Computed values

* TaVSi2As2 (No. 99): AM05 density of states within about 0.4 eV of the Fermi level 0.294 states/eV per atom
* Ca6RhPt (No. 38), neutral Ca vacancy defect (site 2 of 4), 24-atom cell: TM density of states within about 0.4 eV of the Fermi level 0.596 states/eV per atom
* Ga3Al2SbN3As3 (P31m), (10-10) surface, 10.3 Å film: r2SCAN ionization potential 4.8 eV
* RhCo6Ni2Al3 (No. 69), neutral Rh antisite on the Co site (next to 4 Al, 4 Co, 2 Ni and 2 Rh), 36-atom cell, from the pure elements: MACE-MPA-0 (machine-learned potential) formation energy -0.3 eV